[LAK on r2SCAN geometries] underdense amorphous InGaZnO4 of density 5.53 g/cm³, O atom (bonded to 3 In at 2.07 to 2.22 Å), undefected host, quenched structure no. 4 (remark: such values missed their lab check; a learned potential made the glass): NQCC C_Q for ¹⁷O = 3.40 MHz
[HSE06 on r2SCAN geometries] amorphous In-Ga-Zn oxide (In:Ga:Zn = 3:1:2), Ga atom (neighbours O at 1.85, 1.86 and 1.90 Å; nearest metal In at 3.03 Å; 1.81 Å from the defect) with the most spin in its sphere at an O vacancy (charge +1; the missing O was bonded to 2 In, 1 Ga and 1 Zn; nearest metals Ga at 1.8 Å, In at 2.2 Å, In at 2.6 Å, Zn at 2.7 Å and Ga at 3.7 Å) (remark: a learned potential made the glass; it may ionize in a larger cell; this form is never the stable one in HSE06): s-orbital spin population in the atom's PAW sphere = 0.139 electrons, atomic p spin population (PAW sphere) = 0.113 electrons, spin-up minus spin-down d occupation in the atom's PAW sphere = 0.006 electrons
[r²SCAN] amorphous 4:1:1 indium-gallium-zinc oxide, Zn atom (bonded to 4 O; 3.62 Å from the defect) at an O vacancy (charge 0; the missing O was bonded to 2 In and 2 Ga; nearest metals Ga at 1.5 Å, Ga at 1.7 Å, In at 2.3 Å, In at 2.4 Å and Ga at 3.4 Å) (remark: such values missed their lab check; a learned potential made the glass; the structure isn't a minimum in HSE06; the sign means little, as η is near 1): ⁶⁷Zn NQCC (C_Q) = -24.5 MHz, quadrupole asymmetry parameter η = 0.96
[transition-state theory on r2SCAN+rVV10] otherwise clean Si(001)-(2×1) surface, reaction GeH3* → GeH2* + H* (decomposition of an adsorbed fragment; the group's H moves to a surface Si atom that is three or more bonds from its site, and its Ge atom bonds to a surface Si atom that is two bonds from its site) at the two atoms of one dimer (Si-GeH3 and Si-H), 2.36 nm² supercell (remark: this method missed its lab check on barriers; a lower path may exist; its electronic state is in doubt; the path was followed in a higher electronic state): log10 of k in 1/s for the activated step at a temperature of 400 °C = 7.7, log10 of k in 1/s for the activated step at a temperature of 600 °C = 8.8, log10 of k in 1/s for the activated step at a temperature of 800 °C = 9.6, log10 of k in 1/s for the activated step at a temperature of 1000 °C = 10.1
[r²SCAN] tetragonal P42/nmc ZrO2 with Sc and V substituting 6.25% and 6.25% of the cations, respectively, σ = 0, single SQS configuration, Zr28Sc2V2O64 (remark: not checked against measurements; the tetragonal cell is distorted, and is tetragonal only on average): smallest pseudocubic lattice constant = 5.085 Å, bpc (apc ≤ bpc ≤ cpc) = 5.102 Å, longest cell edge in the pseudocubic setting = 5.221 Å
[HSE06 (partly with r2SCAN force constants) + T-matrix and Boltzmann transport] rutile SnO2 (P4_2/mnm), interstitial H, q = +1, w/o free-carrier scattering, directional avg. (remark: the same calculation in r2SCAN missed its lab check on dopants that give free carriers; the defect's scattering is probably a little low): defect density threshold for 10% suppression of κph at T = 300 K = 9.2e+19 cm^-3
[RPBE ΔSCF on r2SCAN+rVV10 geometries] O(2×2)/Ru(0001) surface with hcp-site O at 1/4 ML coverage, surface O atom (bonded to 3 Ru, and to Al of the adsorbate; 0.1 Å above the adsorbate-free surface's top heavy atom) beside intact adsorbed AlEt3, coverage 0.99 × 10¹⁴ cm⁻² (remark: its lab check passed, but had no case like this): Fermi-referenced O 1s XPS binding energy calibrated to a single measured peak = 530.71 eV
[HSE06-D3(BJ)//r2SCAN+rVV10] Si(001)-(2×1)-Cl surface, neutral Sb atom on Si's site, 2.36 nm² supercell (remark: r2SCAN+rVV10 missed its lab check; its electronic state is in doubt): E(top layer) − E(layer 9) = 0.35 eV, energy change on moving the atom from the ninth to the second layer = -0.04 eV, E(layer 3, between dimer rows) − E(layer 9) = -0.02 eV, energy of the atom in the third layer under a dimer row relative to the ninth layer = 0.08 eV, ΔE_seg (L9 → L4, trough site between dimer rows), <0 favourable = -0.07 eV, E_seg(9→4), site below a dimer row, negative = favourable = 0.11 eV
[a collision-limit estimate on ωB97M-V//PBE0-D3(BJ)] gas-phase reaction [BH2(NEt2)]2 → 2 BH2(NEt2) (remark: not checked against measurements; at the collision or kT/h limit): upper limit of log10 k∞ (k∞ in s⁻¹) at 300 °C = 13.1
[DD-r2SCAN + one-dimensional multiphonon theory with HSE06 coupling] α-GaN, pair made of a vacant Ga site and interstitial H, overall spin moment 1 μB when the defect charge is -1, 0 μB when it is -2 (remark: from an extrapolated curve; other routes probably dominate; such values missed their lab check badly, and real capture can be far faster): direct NMP hole capture cross section, 300 K, charge state -2 = 7.8e-21 cm²
[B2GP-PLYP-D3(BJ)//ωB97X-D3(BJ)] the gas-phase dissociative ionization e⁻ + As(iPr)Cl2 → As(iPr)Cl⁺ + Cl + 2 e⁻ (remark: not checked against measurements): minimum energy thermochemically required for the reaction at 0 K = 11.21 eV
[HSE06] HfO2 (Pca21), Ti on Hf's site, net spin 1 μB at charge -1 and 2 μB at charge -2 (remark: such barriers missed their lab check, and real ones can be far lower): electron capture barrier Eb (classical, CCD, initial charge state q = -1) = 0.00 eV, electron capture barrier from Marcus theory (initial charge state -1) = 0.00 eV
[PBE0-D3(BJ)//ωB97X-D3(BJ)] gas-phase dissociative electron attachment e⁻ + SnH2Et2 → SnH2Et + C2H5⁻ (remark: not checked against measurements): minimum energy thermochemically required for the reaction at 0 K = 3.01 eV
[HISS] cubic GaP, pair made of O incorporated on the P sublattice and Zn incorporated on the Ga sublattice, overall spin moment 0 μB when the defect charge is 0, 1 μB when it is -1 (remark: one charge is never the lowest (negative U); from an extrapolated curve; such values missed their lab check): reorganization energy in charge state -1, from the optimized geometry of charge state 0 = 0.24 eV
[transition-state theory on rev-vdW-DF2//r2SCAN+rVV10 (no better than guessing on published processes)] (2×1)-reconstructed Si(100) with each dimer atom capped by a single H compared with amorphous SiO2 bearing 4.1 OH/nm², initial uptake of RuO4 with no inhibitor, p_precursor = 10 Pa (remark: this method missed its lab check on sticking probabilities; first steps on ideal surfaces, not a film's selectivity; one patch of a glass that a learned potential made; the limits are for a further step that takes 1 s or no time; the slab has a lower form; this approach missed its lab check on selectivity; uptake on H-terminated Si may be too high): log10(uptake rate on H-terminated Si / uptake rate on SiO2) at 150 °C (lower bound) = 12.2, log10(uptake rate on H-terminated Si / uptake rate on SiO2) at 250 °C (lower bound) = 10.7, log10(uptake rate on H-terminated Si / uptake rate on SiO2) at 350 °C (lower bound) = 9.6, upper bound on log10 of the ratio of the uptake rate on H-terminated Si to that on SiO2 at 150 °C = 24.7, upper bound on log10 of the ratio of the uptake rate on H-terminated Si to that on SiO2 at 250 °C = 23.1, upper bound on log10 of the ratio of the uptake rate on H-terminated Si to that on SiO2 at 350 °C = 21.9
[GGA-PBEsol] S on the Cu site at the (101)[010] symmetric tilt grain boundary in θ-CuAl2, areal solute density 1/0.92 nm⁻² (remark: not checked against measurements; a lower structure of the clean boundary exists; the solute relaxes over 1 Å off that site): E_seg at the most stable segregation site, relative to a substitutional site in bulk CuAl2 (negative if bound) = -0.61 eV
[PBEsol on r2SCAN geometries] Cu_i in amorphous GeS2, εF = Eg/2, referenced to the VBM (remark: not checked against measurements; a learned potential made the glass; no lower charge was tried; the guest binds to a flaw of the glass in some cells): preferred charge state = -1 e
[HSE06] wurtzite GaN with Mg on 16.7% of the cation sites and Si on 16.7% of the cation sites, stress-free, one quasi-random Ga32Mg8Si8N48 cell, single domain (remark: not checked against measurements): stiffness tensor element c11 = 346 GPa, stiffness tensor element c12 = 128 GPa, stiffness tensor element c13 = 98 GPa, stiffness tensor element c33 = 358 GPa, stiffness tensor element c44 = 98 GPa
[HSE06 on r2SCAN geometries] amorphous In-Zn-O with In:Zn = 1:2, In atom (neighbours O at 2.08, 2.09, 2.22 and 2.27 Å; nearest metal Zn at 2.97 Å; 1.92 Å from the defect) with the most spin in its sphere at an O vacancy holding one H (charge 0; as H on metal; the missing O was bonded to 1 In and 3 Zn; nearest metals In at 1.9 Å, Zn at 1.9 Å, In at 2.4 Å, In at 2.6 Å and Zn at 3.2 Å) (remark: not checked against measurements; a learned potential made the glass; it may ionize in a larger cell; this method's Ga and In couplings were 30 to 70% too small in two measured radicals; the isotropic part lacks core polarization; this form is never the stable one in HSE06): A_iso(¹¹⁵In) = 1998 MHz, smallest-magnitude principal value of the ¹¹⁵In hyperfine tensor = 1942 MHz, principal ¹¹⁵In hyperfine coupling constant of intermediate magnitude = 1950 MHz, A_max(¹¹⁵In) (hyperfine principal value of largest magnitude) = 2102 MHz
[rev-vdW-DF2] MoO2Cl2 on H/Mo(110) at an H precoverage of 10.7 atoms/nm², supercell area of 1.12 nm² (remark: the layer rearranges into a higher form than its reference, and a lower one may exist; it may split as it lands): total net Bader charge summed over the adsorbate atoms = -2.08 e, ΔWF on adsorption = 0.16 eV, highest harmonic vibrational frequency of the adsorbate = 549 cm-1
[r²SCAN] wurtzite GaN with 8.33% Ca and 8.33% Si on the cation sublattice, σ = 0, single SQS configuration, Ga40Ca4Si4N48 (remark: the same calculation in r2SCAN+rVV10 missed its lab check): ε∞ perpendicular to c = 5.37, high-frequency relative permittivity ε∞ along c = 5.52
[ωB97M-V/SMD//B3LYP-D4 with no outer waters] monoanion [TiOCl2(OH)(H2O)2]⁻ in water solution, singlet with a distorted octahedral ligand arrangement: WBI(Ti–Cl) = 0.54, WBI(Ti–O_oxo) = 1.90, bond order between titanium and coordinated OH⁻ from Wiberg analysis = 0.87, lowest Ti–H2O bond order (Wiberg) = 0.12, largest Ti–O(water) Wiberg bond index = 0.24
[ωB97M-V//ωB97X-D3(BJ)] gaseous WOCl4(C2H4), name: tetrachloro(ethylene)oxotungsten: C 2p contribution to the hole orbital after ionisation without geometry relaxation = 68 %, Cl 3p contribution to the hole orbital after ionisation without geometry relaxation = 27 %, rms radius of the hole orbital for vertical ionization = 2.1 Å
[transition-state theory on CCSD(T)//PBE0-D3(BJ)] gas-phase reaction AlCl2(NEt2) → AlHCl2 + EtN=CHMe (remark: not checked against measurements; the saddle lies below the separated products): log10 of the high-pressure-limit rate constant in s⁻¹ at 200 °C = -3.3, log10 of the high-pressure-limit rate constant in s⁻¹ at 300 °C = -0.4, log10 of the high-pressure-limit rate constant in s⁻¹ at 400 °C = 1.7
[r2SCAN-D4/SMD//B3LYP-D4] aqueous oxidation of the Si-Si bond of SiH2(OH)-Si(SiH3)(GeH3)2 (a cluster model of SiGe) by HO2⁻, 3 extra explicit H2O, [etchant] = 1 M, multistep oxidation pathway (remark: this method missed its lab check): free energy of activation ΔG_act (25 °C, max. rise from reactants or any prior minimum) = 32.9 kJ mol⁻¹, base-10 logarithm of the per-bond Eyring rate in s⁻¹ at 25 °C and an etchant concentration of 1 mol L⁻¹ = 7.0
[ωB97X-D3(BJ)] gas-phase ligand-exchange reaction HfI4 + SiH2Cl2 → HfClI3 + SiH2ClI: first reactant's reacting Hf–I bond length = 2.64 Å, Hf-I Mayer BO (reacting bond, reactant 1) = 1.26, net charge on the Hf atom in reactant 1 by Hirshfeld partitioning = 0.39 e, separation between the Si and Cl atoms of the second reactant's reacting bond = 2.04 Å, MBO of the reacting Si–Cl bond in reactant 2 = 1.18, Hirshfeld charge on Si in the second reactant = 0.35 e
[GGA-PBEsol] substitutional Mo on Si sites at the (103)[010] symmetric tilt grain boundary of C11b-MoSi2, antisite areal density 1/0.99 nm⁻² (remark: not checked against measurements): E_seg at the most stable segregation site, relative to a substitutional site in bulk MoSi2 (negative if bound) = -1.69 eV
[RPBE//rev-vdW-DF2] splitting of CH3CH* into co-products CH3* and CH* on the (111) face of rhodium (remark: not checked against measurements): ΔrE for separately adsorbed species = 0.06 eV
[HSE06+rVV10 on r2SCAN+rVV10 geometries] Mo adatom on free-standing 1H-MoS2 monolayer with a θ = 21.8° 5-7 tilt GB featuring S-S bonds, adsorption site, 120-atom periodic sheet (remark: the cell has a second, opposite boundary; the spin state depends on the k-mesh): HOMO level, with the atom-side vacuum level as zero = -5.82 eV, LUMO energy referenced to vacuum at the atom-bearing face = -5.39 eV
[HSE06 on r2SCAN+rVV10 geometries] a 4-layer stack of GaS in AbbA BccB AbbA BccB stacking, sites lettered from the bottom, anions in capitals (remark: not checked against measurements): valence band edge Ev at the zone centre relative to the vacuum above the top surface = -6.271 eV, VBM weight on layer 1 from the bottom = 13 %, VBM weight on layer 2 from the bottom = 37 %, VBM weight on layer 3 from the bottom = 37 %, VBM weight on layer 4 from the bottom = 13 %, vacuum-aligned CBM at M (top-side vacuum reference) = -3.701 eV
[PBE0-D3(BJ) on r2SCAN+rVV10 geometries] organosilicate glass (SiCOH) with CH2 as a quarter of its bridges (modelled as Si32C16O48H32), reaction Si-C + H2O → Si-OH + H-C of one molecule with one Si-C bond, at one 1.87 Å bond picked as typical, with the attacked Si bonded to 2 O and 2 C, and the leaving C to 2 H and 2 Si at angles of 108°, 108° and 120° to the bond (remark: the glass is a bond-switching model): computed E_LUMO − E_HOMO at Γ for the starting cell without the molecule = 7.01 eV, computed band gap Eg of the simulation cell (Γ point, pre-reactive complex) = 7.05 eV, computed transition-state band gap at Γ = 6.94 eV, computed Γ-point band gap of the product supercell = 6.92 eV
[detailed balance with unit sticking on optB88-vdW//rev-vdW-DF2] adsorbed Al(N(CH3)2)Cl2 on γ-TiAl(110) with Al termination (remark: the same calculation in rev-vdW-DF2 missed its lab check on binding energies): common logarithm of the desorption rate coefficient k_des in s⁻¹ at 200 °C = -7.2, common logarithm of the desorption rate coefficient k_des in s⁻¹ at 300 °C = -2.8, common logarithm of the desorption rate coefficient k_des in s⁻¹ at 400 °C = 0.2